DFT results

r2SCAN+rVV10 run on Zn4TeSe3 (space group R3m), (10-116) surface, ending in Zn4TeSe3 over Zn4TeSe3, from the bulk band edges finished: EA = 4.2 eV
r2SCAN+rVV10 run on strontium bismuth oxide (Sr4Bi2O) (space group I4/mmm), (101) surface, terminated by Sr over Bi, from the bulk band edges finished: EA = 1.6 eV
r2SCAN run on strontium lanthanum iridium oxide (SrLa2IrO6) (space group P2_1/c), (010) surface, terminated by O over O and LaO, from the bulk band edges finished: EA = 3.2 eV
HSE06 run on cupric molybdate-III, (111) surface, terminated by 2 O over O, from the bulk band edges finished: EA = 4.6 eV